Simulation summary

## diffusion of the pair of substitutional Mn and a vacancy on Al sites along the Σ5 (310)[001] symmetric tilt grain boundary in CsCl-type IrAl
r2SCAN results
remark: not checked against measurements; a path might leave an antisite behind
migration barrier along [1-30]: 4.50 eV
lowest-direction migration energy relative to bulk: -1.82 eV
migration barrier in the easiest direction minus the bulk's, plus the segregation energy: -1.42 eV

## diffusion of the interstitial O along the Σ5 (310)[001] symmetric tilt grain boundary in CsCl-type RhAl
r2SCAN results
remark: not checked against measurements
migration barrier along [001]: 1.12 eV
migration barrier along [1-30]: 3.38 eV
lowest-direction migration energy relative to bulk: 0.67 eV
migration barrier in the easiest direction minus the bulk's, plus the segregation energy: -2.21 eV

## diffusion of the interstitial C in bulk fluorite CoSi2
r2SCAN results
remark: not checked against measurements; the defect's lowest form includes an antisite, and might come apart; some host atoms leave their sites in the lowest form
migration energy: 1.52 eV

## tantalum mononitride (TaN) (P-62m, No. 189), Pd_i diffusion
optB86b-vdW on r²SCAN geometries results
remark: not checked against measurements
migration energy along [001]: 3.01 eV
upper-bound activation energy for migration in three dimensions: 3.26 eV
energy of the true interstitial relative to the lowest-energy configuration, in which it occupies a host site: 1.35 eV
activation energy for migration as a true interstitial, with no stop on a host atom's site: 1.66 eV